{"compound": "gallium arsenide GaAs", "system": "Hᵢ-N_{As} complex, charge 0, spin 1/2, about C3v symmetry, nucleus: As with 4 Ga at 2.43 to 2.45 Å, 2.43 Å from the atom with the most spin, mean of 3 alike", "method": "r2SCAN on HSE06 geometries", "remark": "the isotropic part lacks core polarization; in a test radical the isotropic part was over 25% off the all-electron value", "⁷⁵As isotropic hfcc [MHz]": 75.1, "⁷⁵As anisotropic hyperfine constant b (A∥ = a + 2b) [MHz]": 14.6}